Simulation summary

Crystal  Symmetry  System  Method  O vacancy's donor level below the conduction-band bottom [eV]  Defect's deepest level, from the nearer band edge [eV]  Defect's acceptor level, above the valence-band top [eV]
LaBiO₃ (lanthanum bismuth oxide)  R3c, No. 161  O vacancy (V_{O})  r2SCAN, against HSE06's band edges  1.98  1.98  2.97